DFT results

ZrO₂, tetragonal, S.G. P42/nmc, 6.25% of cation sites occupied by Ge, lattice-matched to the polar phase's (111) plane under -3% biaxial strain, own minimum-energy orientation, cation disorder from a single Zr₃₀Ge₂O₆₄ SQS
functional: HSE06 on r2SCAN+rVV10 geometries
remark: the same calculation in r2SCAN+rVV10 missed its lab check; the tetragonal cell is distorted, and is tetragonal only on average
energy relative to the antipolar Pbca film: -70.8 meV per formula unit

Al-doped, O-deficient tetragonal ZrO₂ (P42/nmc) with Al on 6.25% of cation sites and compensating vacancies on 1.56% of O sites, lattice-matched to the polar phase's (111) plane under -2% biaxial strain, own minimum-energy orientation, cation disorder from a single Zr₃₀Al₂O₆₃ SQS
functional: r2SCAN+rVV10
remark: this method missed its lab check
energy relative to the antipolar Pbca film: -23.4 meV per formula unit

Al-doped, O-deficient tetragonal HfO₂ (P42/nmc) with Al on 6.25% of cation sites and compensating vacancies on 1.56% of O sites, lattice-matched to the polar phase's (111) plane under -3% biaxial strain, own minimum-energy orientation, cation disorder from a single Hf₃₀Al₂O₆₃ SQS
functional: LDA
remark: the same calculation in r2SCAN+rVV10 missed its lab check; the tetragonal cell is distorted, and is tetragonal only on average
energy relative to the antipolar Pbca film: -33.6 meV per formula unit

Al-doped, O-deficient tetragonal Hf₀.₅Zr₀.₅O₂ (P42/nmc) with Al on 6.25% of cation sites and compensating vacancies on 1.56% of O sites, lattice-matched to the polar phase's (111) plane under -3% biaxial strain, own minimum-energy orientation, cation disorder from a single Hf₁₅Zr₁₅Al₂O₆₃ SQS
functional: LDA
remark: the same calculation in r2SCAN+rVV10 missed its lab check; the tetragonal cell is distorted, and is tetragonal only on average
energy relative to the antipolar Pbca film: -49.0 meV per formula unit

Hf₀.₅Zr₀.₅O₂, tetragonal, S.G. P42/nmc, 6.25% of cation sites occupied by Ge, lattice-matched to the polar phase's (111) plane under -3% biaxial strain, own minimum-energy orientation, cation disorder from a single Hf₁₅Zr₁₅Ge₂O₆₄ SQS
functional: r2SCAN+rVV10
remark: this method missed its lab check; the tetragonal cell is distorted, and is tetragonal only on average
energy relative to the antipolar Pbca film: -33.5 meV per formula unit